{"formula": "CdBeTe2", "sg": "Pna21", "case": "Sb on Te's site", "xc": "the study of a defect (r²SCAN+rVV10, against HSE06's band edges, with one trapped carrier's self-interaction removed)", "defect formation energy for a midgap Fermi level, minimized over the allowed atomic chemical potentials [eV]": 0.16}
{"formula": "Cl6Cs2GeMg", "sg": "Amm2, no. 38", "case": "substitutional S on the Cl site", "xc": "the study of a defect (r²SCAN, against HSE06's band edges)", "defect formation energy for a midgap Fermi level, minimized over the allowed atomic chemical potentials [eV]": -0.11}